Calculated properties

formula & symmetry & case & functional & remark & result \\
\hline
monoclinic Ga₂O₃ & - & H–Zr complex (Hᵢ–Zr_Ga), energetically preferred configuration in each charge state & HSE06 & not checked against measurements & relaxation volume in charge state 0 12.2 Å3; strain derivative of the formation energy in charge state 0 under tensile biaxial strain in the (001) plane -238 meV/%; slope of defect formation energy vs. axial tensile strain, uniaxial stress in the [100] direction, q = 0 -66 meV/% \\
an N dangling bond (backed by three Ga) with added Cl near the interface of Si3N4 on the polar faces of Al0.25Ga0.75N & - & 1.0 Å into the Al0.25Ga0.75N from interface 2, the N face, (000-1), of Al0.25Ga0.75N against Si3N4 & r²SCAN & one site in one model; shallow levels aren't counted; a lower structure may be missing; the passivant also bonds to other atoms; the passivant doesn't stay bonded at the defect; the defect moves or rebonds away from this site & equilibrium trap charge state with the Fermi level at E_v of Al₀.₂₅Ga₀.₇₅N 1 e; stable charge state at the CBM of Al₀.₂₅Ga₀.₇₅N -2 e \\
thermal ALD of iridium from cyclopentadienylbis(ethylene)iridium(I) and N₂H₄ on Ir(111) & - & doses: 10 Pa for 2 s then 100 Pa for 10 s, with 5 s purges & a mean-field microkinetic model on r2SCAN+rVV10//rev-vdW-DF2 (worse than guessing on published processes) & this model missed its lab check; the model has no sink for the precursor's carbon, so any that stays limits growth; self-limited growth & net growth per cycle (GPC) of Ir at 300 °C 0.45 atoms/nm²; net growth per cycle (GPC) of Ir at 400 °C 1.9 atoms/nm² \\
the reaction Ru(cod)(CO)3* → Ru(CO)3* + cod* on Ru(0001) precovered with 7.5 CO per nm² & - & 1.59 nm² cell, cod: 1,5-cyclooctadiene & harmonic transition-state theory on optB88-vdW//rev-vdW-DF2 & the same calculation in rev-vdW-DF2 missed its lab check on clean surfaces' barriers; only an estimate, as no saddle converged; may be too fast, as any rise to the separated fragments isn't counted & log10 of the probability of reaction per impinging gas molecule at 300 °C, provided the layer does not block it -0.7 \\
ion-pair process e⁻ + In(SiCl₃)Cl₂ → [InCl₂]⁻ + [SiCl₃]⁺ + e⁻ (gas phase) & - & - & CCSD(T)//ωB97X-D3(BJ) & not checked against measurements & minimum energy thermochemically required for the reaction at 0 K 7.03 eV \\
AlN₂Ti & I4₁/amd & B hopping between interstitial positions, on the way B takes a site of N and pushes that atom out, at the highest saddle for diffusion within the (001) plane, B next to 1 N & r²SCAN & - & energy ħω of the lower of the two B modes transverse to the diffusion path (frozen lattice) 60 meV; vibrational quantum of B for the higher of two modes orthogonal to the reaction coordinate (rigid host) 150 meV \\
AlN & - & vacancy–Hf complex (VAl–HfAl), -1 charge state, S = 1/2, symmetry close to C1 & DD-PBE0 on HSE06 geometries & - & total aluminum spin population 0.01 electrons; total hafnium spin population 0.00 electrons; total nitrogen spin population 0.99 electrons \\
post-reaction complex for the gas-phase ligand metathesis GaF₃ + GeH₄ → GaHF₂ + GeH₃F & - & in the singlet electronic state & PBE0-D3(BJ)//ωB97X-D3(BJ) & not checked against measurements & relative enthalpy at 298 K (vs. separated reactants) -69.2 kJ mol⁻¹ \\
amorphous multicomponent oxide with In, Ga and Zn cations in a mole ratio of 2:1:1 & - & In atom (bonded to 5 O at 2.05 to 2.36 Å), pristine structure from quench run 8 & HSE06 on r2SCAN geometries & such values missed their lab check, which had only other elements; a learned potential made the glass & quadrupole coupling constant C_Q of ¹¹⁵In 195 MHz \\
4H-CSi & - & F–Ge complex (Fᵢ–Ge_Si), 4H, q = -1, Si site (4 × C at 1.88–1.89 Å) & r²SCAN & such values missed their lab check & Si 2p initial-state CLS (binding-energy scale, perfect-crystal reference) of one atom at a distance of 4.6 Å from the defect centre -0.52 eV \\
am-In₂O₃ & - & O atom (bonded to 3 In; 3.11 Å from the defect) at an O vacancy (charge +2; the missing O was bonded to 3 In; nearest metals In at 2.1 Å, In at 2.2 Å, In at 2.5 Å, In at 3.4 Å and In at 3.8 Å) & r²SCAN & not checked against measurements; a learned potential made the glass; without the cell's charged background, about 0.2 eV higher per unit of positive charge; with the core hole its sign may differ & initial-state O 1s core-level binding energy shift relative to the O average in the defect-free film 0.48 eV; O 1s BE shift (initial state only, same atom, defective minus pristine) 0.32 eV \\
CTi & Fm3̄m & beryllium impurity atoms dissolved, chemical potentials bounded by the elemental phases or spontaneous vacancy formation, competing compounds not considered & optB86b-vdW on r2SCAN geometries & the same calculation in r2SCAN missed its lab check; this route is in doubt & equilibrium activation energy for diffusion by the Ti vacancy mechanism, relative to its most stable site (Ti-rich limit) 10.71 eV; equilibrium activation energy Q for diffusion via Ti vacancies in the C-rich limit, measured from its lowest-energy site 8.59 eV \\
La₂O₃(0001) (hexagonal, hydroxylated, 10.0 OH/nm²) & - & band of the bend of OH bonded to two La (mixed with the bend of OH bonded to three La; the 2nd highest in wavenumber of 3 such; one mode per cell) at the reacting site before the step O-H* + HfCl4 → O-HfCl3* + HCl, A_cell = 1.2 nm² & r2SCAN+rVV10 & not checked against measurements; one of several forms of this termination & per-cell infrared absorption intensity for light polarized normal to the surface 46 km/mol \\
amorphous In-Ga-Zn oxide (In:Ga:Zn = 2:1:3) & - & O atom (neighbours Ga at 1.93 Å (which has 5 O), Zn at 1.96 Å (4 O), Zn at 2.07 Å (5 O), In at 2.30 Å (6 O)), defect-free, quenched sample 5, 1 eV broadening, energy scale calibrated to ZnO's measured peak & LAK with a full core hole on r2SCAN geometries & not checked against measurements; a learned potential made the glass & O K-edge absorption intensity at the top of peak 1 of 4 (as a cross section) 0.96 Mb; X-ray absorption cross-section σ at the 2nd of 4 O K-edge peaks 0.74 Mb; peak absorption cross section σ_peak at the oxygen K edge (3rd peak out of 4) 0.69 Mb; σ_peak (O K-edge, peak 4 of 4) 0.43 Mb \\
O vacancy near the interface of HfO₂/SiO₂ on the Si(001) substrate & - & 1.8 Å deep in a-HfO₂, measured from interface 3, the 2nd SiO₂/HfO₂ interface, 3-fold Hf-coordinated site & TASK & one site in one model; shallow levels aren't counted; a lower structure may be missing & energetically favored charge state with E_F at the VBM of silicon 2 e; q at E_F = E_CBM of Si 1 e \\
InP & - & Si–O complex (SiIn–OP), charge +2, Cs symmetry, local vibrational mode: the 7th highest of 7 found about its light atoms, in a phonon gap & r²SCAN & the defect has a further local mode, which wasn't calculated & mode KE fraction on one P (2.40 Å from defect Si) 0.33; KE(defect Si)/KE(mode) 0.25; KE(defect O)/KE(mode) 0.14; normalized kinetic energy distribution (KED) weight in the mode for a neighboring In atom 2.27 Å away from the defect's O 0.06; mode KE fraction on one P (2.32 Å from defect Si) 0.02; angle of the mode eigenvector to a ⟨110⟩ axis at the defect's silicon atom 13 deg \\
RhSi & Pnma & Pd hopping between interstitial positions, b is the shortest and c the longest lattice vector & r²SCAN & - & QTAIM charge of Pd in the ground-state configuration -0.61 e; μ(Pd) in the lowest-energy state 0 μB; ground-state relaxation volume 21.9 Å3; shortest Pd-Si distance in the lowest-energy state 2.34 angstrom; shortest Pd-Rh distance in the lowest-energy state 2.59 angstrom \\
α-cristobalite SiO2(101) with 4.9 single silanols per nm² & - & surface O atom (bonded to Si, and to Si of the adsorbate; level with the adsorbate-free surface's top heavy atom) beside the adsorbed product of the step O-SiH2I* + O3 → O-SiHI(OOOH)* (earlier: SiH2I2 binds at O-H and loses I as HI), coverage 0.61 per nm² & HSE06 ΔSCF on r2SCAN+rVV10 geometries & its lab check passed, but had no case like this; the product may have lower forms & O 1s BE (vs. E_vac of the adsorbate-free surface, one-point calibration to experiment) 538.24 eV; oxygen 1s core-electron binding energy shift (ΔCEBE) from the same level in the substrate 0.29 eV \\
Al(111) with no preadsorbed species & - & band of the skeletal bend at C bonded to three C and Ru (mixed with the rock of CH3 bonded to C; the higher in wavenumber of 2 such; one mode per cell) at the reacting site after the step Ru(dmbd)(CO)3 → Ru(dmbd)(CO)2* + CO* (dmbd = 2,3-dimethylbutadiene), A_cell = 1.1 nm² & rev-vdW-DF2 & such values missed their lab check in r2SCAN+rVV10; the product may have lower forms & harmonic vibrational wavenumber ν̃ 579 1/cm \\
Ge dangling bond backed by two Si and one Ge near the interface of SiO₂ on relaxed Si₀.₂₅Ge₀.₇₅(001) & - & 0.9 Å into the Si0.25Ge0.75 from interface 1, total charge 0, reaction: Ge• + HF → Ge-F + H & HISS & one path at one site in one model; the released atom ends up bonded, not free; an end point may not be fully relaxed; the products have a lower arrangement; not checked against measurements & activation energy of the reverse reaction 1.06 eV; ΔE = E_final − E_initial 0.46 eV \\
HfO₂ & - & O primary knock-on atom (PKA), 192-atom monoclinic baddeleyite cell at 0 K, a < b < c setting, β = 99°, one event with 22.6 eV transferred to an atom bound to 3 Hf, knocked approximately 3° away from [010] and 40° away from a bonded neighbour, with the O atom 2.5 Å ahead lying 1.2 Å off the initial line of flight & PBEsol on r2SCAN geometries & not checked against measurements & stored energy of the relaxed damage 4.77 eV \\
PF₃-precovered (1.9 nm⁻²), Al-terminated RuAl(100) with adsorbed CH₃ & - & lateral cell area: 1.07 nm² & rev-vdW-DF2 & this method missed its lab check on clean surfaces & adsorption energy (negative values indicate binding) -2.19 eV; shift in adsorption energy vs. the clean surface (positive if weaker) 0.16 eV \\
reaction Al(CH3CH(CH2)CH3)2* + Ni(tmeda)Cl2* → Al(CH3CH(CH2)CH3)2Cl* + Ni(tmeda)Cl* on Al-terminated NiAl(100) & - & tmeda: tetramethylethylenediamine & rev-vdW-DF2 & the saddle has no imaginary mode on a rigid slab; the barrier may be far too high, as the path may not begin at the reactant's lowest pose & stretched Ni-Cl bond length in the TS geometry (bond breaking) 3.75 angstrom; transition-state Al–Cl distance for the bond being formed 3.60 angstrom; ZPE correction to E_a,fwd -0.04 eV \\
an O vacancy with added NH near the interface of amorphous SiO2 on amorphous InGaZnO4 & - & 3.3 Å into the amorphous InGaZnO4 from interface 1 & HISS & one site in one model; a metastable level in HSE06; the passivant doesn't stay bonded at the defect; includes a wider rearrangement of the stack; an unsure charge correction; its depth differs with its charge; the same calculation in HSE06 missed its lab check & (+6/+5) charge transition level above the VBM of amorphous InGaZnO₄ 1.99 eV; (+5/+4) charge transition level above the VBM of amorphous InGaZnO₄ 1.49 eV; (+4/+3) charge transition level above the VBM of amorphous InGaZnO₄ 2.47 eV \\
SiH₂Cl₂* dissociating into SiHCl₂* and H* on Ru/Si-terminated RuSi (CsCl type) (110) precovered with 16.5 Ru per square nanometre & - & lateral cell area: 0.97 nm² & r2SCAN+rVV10//rev-vdW-DF2 & the same calculation in rev-vdW-DF2 missed its lab check on clean surfaces' barriers; the surface itself rearranges; the program warned about an electronic state; an adsorbed state may be short-lived; no saddle was found on the path; further bonds break past the saddle & maximum of the proposed path's energy profile (separately adsorbed products set to zero) 2.66 eV \\
CH₂CHCH₂–H bond-breaking step CH₃CHCH₂* → CH₂CHCH₂* + H* on Ni-terminated δ-Ni₂Si(100) (b < a < c) with 13.4 Si nm⁻² preadsorbed & - & lateral cell area: 1.05 nm² & harmonic transition-state theory on rev-vdW-DF2 & this method missed its lab check on clean surfaces' barriers; the barrier may be too high, as the path starts above the reactants' lowest state; the surface itself rearranges & log10 of the fraction of gas-phase collisions with the surface that lead to reaction at 300 °C -0.9 \\
C on O's site with added H near the interface of amorphous HfO2 on amorphous In2O3 & - & 6.4 Å into the amorphous In2O3 from interface 1 & HSE06 & one site in one model; includes a wider rearrangement of the stack; an unsure charge correction; not checked against measurements & E_b(H) at constant q = +5 (vs. free H atom, E_b > 0 means bound) 4.37 eV; E_b(H) at constant q = +4 (vs. free H atom, E_b > 0 means bound) -1.05 eV \\
O(2×1)/Mo(110) with threefold-hollow adsorption at θ_O = 0.5 & - & Cl atom (in Cl4W; bonded to W, and to Mo of the surface) of reacted WCl5 (split into Cl4W (on Mo and O) and Cl (on Mo)), coverage = 0.89/nm2 & PBEsol ΔSCF on r2SCAN+rVV10 geometries & not checked against measurements; other products may be lower & Cl 2p3/2 binding energy shift relative to Cl bonded to H in gas-phase HCl (work function of the adsorbate-free surface added) -3.27 eV \\
dissociation of adsorbed SiCl₄ into adsorbed SiCl₃ and adsorbed Cl on the Si-terminated (011) surface of PtSi (b < a < c setting) precovered with 10.1 Pt per nm² & - & lateral cell area: 1.58 nm² & harmonic transition-state theory on RPBE//rev-vdW-DF2 & the surface itself rearranges; an adsorbed state may be short-lived & log₁₀(k_−1/s⁻¹), reverse step, per site with θ = 1 for each reacting adsorbate, T = 300 °C -1.9 \\
gaseous V(NEtMe)2 & - & name: bis(ethylmethylamido)vanadium & binary-encounter-Bethe (BEB) theory on Hartree-Fock orbitals with an ωB97M-V threshold & not checked against measurements & electron collisional ionisation rate coefficient in a Maxwellian plasma with kT_e = 2 eV 1e-15 m³/s \\
HfSiO4 & I41/amd & N on O's site next to Ti on Hf's site, charge -1, atom: N with 1 Si at 1.68 Å, 1 Ti at 1.83 Å and 1 Hf at 2.25 Å, part of the defect & r²SCAN & - & ground-state partial charge on nitrogen from Bader analysis -1.69 e \\
gas-phase oxidative addition of HI to RhH(PF₃)₃ to form RhH₂I(PF₃)₃ & - & - & r2SCAN-D4//ωB97X-D3(BJ) & the same calculation in ωB97M-V missed its lab check on transition metals' reaction enthalpies & H(products) − H(reactants) at 298 K -121.8 kJ mol⁻¹ \\